Simulation summary

Formula	System	Method	Remark	(+2/0) charge transition level above the VBM of orthorhombic Hf0.5Zr0.5O2 [eV]
O-vacancy defect near the Hf0.5Zr0.5O2(100) (orthorhombic)/SiO2 (amorphous) interface	2.1 Å deep in the a-SiO2 layer measured from interface 2, bonded to 2 Si	HISS	one site in one model; not converged with the cell's size; the same calculation in HSE06 missed its lab check	2.04